Computed values

With transition-state theory on rev-vdW-DF2//r2SCAN+rVV10 (no better than guessing on published processes), we obtain for the initial uptake of RuO4 after the inhibitor bis(dimethylamino)dimethylsilane (100 Pa; a layer with a one-molecule gap in each cell wherever it stays) on bare TiN(100) versus amorphous Si3N4 with 4.3 NH2 and 4.3 NH per nm² (precursor at 10 Pa) (remark: this method missed its lab check on sticking probabilities; first steps on ideal surfaces, not a film's selectivity; one patch of a glass that a learned potential made; the slab has a lower form; this approach missed its lab check on selectivity; uptake on TiN(100) is rough) a log₁₀(r(TiN(100))/r(Si3N4)), T = 150 °C of 9.5 and a log₁₀(r(TiN(100))/r(Si3N4)), T = 250 °C of 9.0.